{"formula": "MgP6N12H4", "sg": "Cmce", "xc": "r²SCAN", "high-frequency dielectric constant ε∞": 3.81, "ionic permittivity": 4.37, "index of refraction (n)": 1.95, "birefringence δ": 0.077, "sub-bandgap reflectance": 0.104, "high-frequency polarizability α∞ [Å³ per formula unit]": 25.3}
{"formula": "Th3As4", "sg": "I-43d", "xc": "r²SCAN and r²SCAN+rVV10", "high-frequency dielectric constant ε∞": 19.9, "ionic permittivity": 13.4, "index of refraction (n)": 4.46, "birefringence δ": 0.000, "sub-bandgap reflectance": 0.402, "high-frequency polarizability α∞ [Å³ per formula unit]": 36.0}
{"formula": "CaSr2Te3", "sg": "Immm", "xc": "r²SCAN and r²SCAN+rVV10", "high-frequency dielectric constant ε∞": 5.55, "ionic permittivity": 5.26, "index of refraction (n)": 2.36, "birefringence δ": 0.001, "sub-bandgap reflectance": 0.163, "high-frequency polarizability α∞ [Å³ per formula unit]": 30.5}
{"formula": "4H-zinc(II) sulfide", "measured": "ZnS (phase not stated): electronic permittivity 5.14 (298 K), refractive index 2.356 (Ag-activated); ZnS (wurtzite, P63mc): size of the birefringence 0.004 (single crystal, at 1400 nm)", "xc": "HSE06", "high-frequency dielectric constant ε∞": 5.12, "index of refraction (n)": 2.26, "birefringence δ": 0.010, "sub-bandgap reflectance": 0.150, "high-frequency polarizability α∞ [Å³ per formula unit]": 5.41}
{"formula": "FeNi2GeO6", "sg": "P1", "xc": "HSE06", "high-frequency dielectric constant ε∞": 5.88, "index of refraction (n)": 2.42, "birefringence δ": 0.314, "sub-bandgap reflectance": 0.173, "high-frequency polarizability α∞ [Å³ per formula unit]": 14.2}
{"formula": "GaFeTeO6", "sg": "P-31c", "xc": "HSE06", "high-frequency dielectric constant ε∞": 4.52, "index of refraction (n)": 2.12, "birefringence δ": 0.041, "sub-bandgap reflectance": 0.130, "high-frequency polarizability α∞ [Å³ per formula unit]": 12.3}
{"formula": "MgBi2O4", "sg": "C2/m", "xc": "HSE06", "high-frequency dielectric constant ε∞": 4.65, "index of refraction (n)": 2.16, "birefringence δ": 0.323, "sub-bandgap reflectance": 0.134, "high-frequency polarizability α∞ [Å³ per formula unit]": 13.8}
{"formula": "P4ON6", "sg": "Pnnm", "xc": "r²SCAN", "high-frequency dielectric constant ε∞": 3.38, "ionic permittivity": 3.48, "index of refraction (n)": 1.84, "birefringence δ": 0.128, "sub-bandgap reflectance": 0.087, "high-frequency polarizability α∞ [Å³ per formula unit]": 15.2}
{"formula": "FeMnCa2O5", "sg": "Pnma", "xc": "r²SCAN+U and HSE06", "high-frequency dielectric constant ε∞": 4.35, "ionic permittivity": 9.95, "index of refraction (n)": 2.09, "birefringence δ": 0.032, "sub-bandgap reflectance": 0.124, "high-frequency polarizability α∞ [Å³ per formula unit]": 13.9}
{"formula": "TiAs2O7 (titanium pyroarsenate)", "sg": "P21/c", "xc": "r²SCAN", "high-frequency dielectric constant ε∞": 3.71, "ionic permittivity": 9.60, "index of refraction (n)": 1.93, "birefringence δ": 0.058, "sub-bandgap reflectance": 0.100, "high-frequency polarizability α∞ [Å³ per formula unit]": 15.5}
{"formula": "Fe(H2PO4)3", "sg": "R-3c", "xc": "r²SCAN+U and HSE06", "remark": "has imaginary modes", "high-frequency dielectric constant ε∞": 2.28, "index of refraction (n)": 1.51, "birefringence δ": 0.003, "sub-bandgap reflectance": 0.041, "high-frequency polarizability α∞ [Å³ per formula unit]": 19.2, "maximum polar-mode LO frequency ωLO [cm^-1]": 3642}
{"formula": "SrHf4(AsO4)6", "sg": "R-3", "xc": "r²SCAN", "high-frequency dielectric constant ε∞": 2.99, "ionic permittivity": 7.72, "index of refraction (n)": 1.73, "birefringence δ": 0.004, "sub-bandgap reflectance": 0.071, "high-frequency polarizability α∞ [Å³ per formula unit]": 52.5}
{"formula": "BiCO3", "sg": "R-3m", "xc": "r²SCAN and r²SCAN+rVV10", "high-frequency dielectric constant ε∞": 5.24, "ionic permittivity": 47.7, "index of refraction (n)": 2.29, "birefringence δ": 0.074, "sub-bandgap reflectance": 0.154, "high-frequency polarizability α∞ [Å³ per formula unit]": 9.29}
{"formula": "WNbBa2O6", "sg": "Fm-3m", "xc": "r²SCAN+U and HSE06", "high-frequency dielectric constant ε∞": 8.98, "ionic permittivity": 15.2, "index of refraction (n)": 3.00, "birefringence δ": 0.000, "sub-bandgap reflectance": 0.250, "high-frequency polarizability α∞ [Å³ per formula unit]": 24.1}
{"formula": "WAl6Ca4O16", "sg": "I-4", "xc": "HSE06", "high-frequency dielectric constant ε∞": 2.54, "index of refraction (n)": 1.59, "birefringence δ": 0.002, "sub-bandgap reflectance": 0.052, "high-frequency polarizability α∞ [Å³ per formula unit]": 32.8}
{"formula": "NaCoPO4", "sg": "P21/c", "xc": "r²SCAN+U and HSE06", "high-frequency dielectric constant ε∞": 2.43, "ionic permittivity": 2.76, "index of refraction (n)": 1.56, "birefringence δ": 0.015, "sub-bandgap reflectance": 0.048, "high-frequency polarizability α∞ [Å³ per formula unit]": 7.46}